Simulation summary

crystal; case; functional; remark; result
lutetium-doped wurtzite GaN (33.3% of cation sites); (0001) film at +2% biaxial strain, one quasi-random Ga32Lu16N48 cell, single domain; PBEsol; the same calculation in r2SCAN+rVV10 missed its lab check; piezoelectric constant d33,f of a clamped film (along its normal) 12.58 pm/V
polar Pca2₁ phase of HfO2 with 12.5 cat.% Al and 6.25 cat.% Mo; stress-free, one quasi-random Hf26Al4Mo2O64 cell, single domain, axis 1 the long one and 3 along the polarization as counted from fluorite; PBEsol; not checked against measurements; piezoelectric constant d33,f of a clamped film (along c) -5.58 pm/V